First-principles data

Formula; Symmetry; Case; Theory; Result
K3O(OH); R3c; -; r2SCAN; ΔEf -1.27 eV/atom
LiYCu2O4; I41/a; -; r2SCAN; "max. atomic moment 0.51 Bohr magnetons; net magnetization 0.00 T; energy by which FM order is favored over the best competing order -35.4 meV per magnetic atom"
WTe2 (tungsten(IV) telluride); R-3m; compare: structure; PBE against the same structure; GGA-PBE energy difference, this structure minus the lower one in the trial report 29 meV atom⁻¹
RbNa2HoBr6; C2; -; PBEsol, Reuss's bound at 300 K; bulk modulus in the Reuss approximation at room temperature calculated with the PBEsol functional 7.9 GPa
BeB4O4N2; C222; -; r2SCAN; "crystal density 3.36 g/cm³; atomization energy per atom 6.59 eV/atom"
LaBe2H7; C2/m; -; HSE06; calculated min. direct gap 3.39 eV
KNiCrF6; Imma; -; r2SCAN; volume 14.5 A^3/atom
MnInF3; Pm-3m; -; r2SCAN+U; "maximum spin polarization of the current over all directions 0.0 %; maximum altermagnetic spin splitting 0.00 eV; average altermagnetic spin splitting 0.000 eV"
half-Heusler VCoSn; -; -; r2SCAN; "crystal density 7.94 g/cm³; decomposition energy (negative if stable) 11 meV atom⁻¹; atomization energy per atom 4.31 eV/atom"
Ba2YPaO6; Fm-3m; -; HSE06; calculated band gap 5.54 eV
ScTi3Mn2Fe6; P3m1; -; r2SCAN; volume 13.8 A^3/atom
CsLiCdTe2; I-4m2; -; DD-r2SCANH with spin-orbit coupling; difference between the lowest direct and fundamental band gaps (E_dir − Eg) in DD-r2SCANH 0.00 eV